First-principles data

Compound  Space group  System  Theory  Remark  Result  lab value
cubic GaCuY2  Fm-3m  -  SevenNet-0 (machine-learned potential)  -  bulk modulus 65 GPa  -
monoclinic In2AgMnSe3S  Cm  -  MACE-MPA-0 (machine-learned potential)  -  formation energy -0.4 eV per atom  -
B2 CoSi  -  Pd_Co, on 1 of 16 sublattice sites  r2SCAN+rVV10  -  density of states within about 0.4 eV of the Fermi level 0.399 states/eV per atom; spin polarisation near the Fermi level -48.37 %; largest spin moment on one atom 1.001 μB  -
ScInS3  Cc  Sb substituting for S (next to 2 In and 1 Sc), 1 in 18  HSE06+D3(BJ)  -  calculated widest gap near the Fermi level 0.982 eV; calculated gap between filled and empty levels 0.982 eV; net spin moment of the cell 1 μB; largest spin moment on one atom 0.337 μB  -
tetragonal SnS2  I41/amd  -  AM05  -  calculated widest gap near the Fermi level 1.157 eV; calculated gap between filled and empty levels 1.157 eV  SnS2 (hexagonal, P-3m1): band gap = 2.3 eV
SrHOI  Pnma  (110) surface, 9.2 Å film  DFT-PBEsol  -  ionization potential 5.8 eV  -
tetragonal ZrY14La  P4/mmm  V_Y^0 (site 5 of 5), 32-site supercell, all Δμ = 0 relative to the elemental phases  r2SCAN+SOC  doubtful: it includes the strain energy of another functional's geometry  formation energy 1.8 eV  -
Cu2SiTe3  Cc  -  DFT-PBEsol  -  volume 25 Å³ per atom  -
trigonal PtSeS  P3m1  -  r2SCAN+D3(BJ)  -  energy of mixing from PtS2 and PtSe2 in the P-3m1 structure 11.64 meV/atom  -
tetragonal ZnLiRbO2 (100) surface  I-4m2  film 7.0 angstroms in thickness  DFT-HSE06  -  mean distance to the nearest neighbour 2.100 Å; distance between the film's outermost nuclei 7.660 Å; shortest distance between two atoms 1.863 Å  -
trigonal HgB2C8N8  P-3m1  -  DFT (LDA)  -  mean electron effective mass 1.48 electron masses  -
trigonal CoSi4  P3121  As_Si (site 2 of 3), on 1 of 24 sublattice sites  DFT-r2SCAN  -  density of states within about 0.4 eV of the Fermi level 0.200 states/eV per atom  -
rhombohedral AlGa2B2As5  R3m  -  DFT (LDA)  doubtful: it includes the strain energy of another functional's geometry  formation energy 0.0 eV per atom  -
Hf6CoSe2  P31m  Te substituting for Se, 1 in 6  rev-vdW-DF2  -  density of states within about 0.4 eV of the Fermi level 0.619 states/eV per atom  -
hexagonal SnFe3Hf2  P63/mmc  -  DFT-PBEsol  -  formation energy -0.3 eV per atom  -
orthorhombic Hg2MgSSe2  Cmc21  Bi_Hg, on 1 of 12 sublattice sites  r2SCAN+D3(BJ)  doubtful  substitution energy 1.0 eV  -
orthorhombic SnRbCl3  Amm2  -  rev-vdW-DF2  -  calculated band gap 0.8 eV  -
rhombohedral Al2CuAg2  R-3m  -  HISS  -  calculated band gap 0.0 eV  -
Ta2NbMoCo12  C2  neutral Ta vacancy, 32-atom cell  DFT (LDA)  -  density of states within about 0.4 eV of the Fermi level 1.314 states/eV per atom; spin polarisation near the Fermi level -9.59 %; net spin moment of the cell 6.685 μB; largest spin moment on one atom 0.763 μB  -
NaY2AgSe4  P2/m  neutral Ag-on-Se antisite (next to 1 Ag, 2 Na and 3 Y), 32-atom cell, from the pure elements  DFT-PBEsol  -  formation energy 4.1 eV  -
orthorhombic AlGa3P2As2  Fmm2  As_P^0, 32 atoms per supercell  optB88-vdW  -  calculated widest gap near the Fermi level 1.236 eV; calculated gap between filled and empty levels 1.236 eV  -
monoclinic AlGa2ScN4  Pm  Hf_Sc, on 1 of 4 sublattice sites  vdW-DF-C09  doubtful: the moment doesn't fit the electron count, so bands are partly filled on this k-mesh  net spin moment of the cell 0.579 μB; largest spin moment on one atom 0.101 μB  -
hexagonal Ag2Ba (11-20) surface  P6/mmm  film 12.0 angstroms in thickness  DFT-HSE06  doubtful: it includes the strain energy of another functional's geometry  surface energy 0.6 J/m²  -
orthorhombic Au3Ba6AsP2  Immm  -  AM05  doubtful: it includes the strain energy of another functional's geometry  formation energy -1.0 eV per atom  -